First-principles data

CsMnS₃C₃N₃ (space group P2₁/c)
functional: DFT-r2SCAN
hydrostatic pressure coefficient of the energy gap: -53.1 meV/GPa
calculated hydrostatic deformation potential of the gap (dE_g/dlnV): 0.69 eV
calculated slope of the minimum direct gap vs. ln(V/V0): 0.69 eV
slope of ln(magnetic moment) vs. ln(volume): 0.03
bulk modulus (K): 13.0 GPa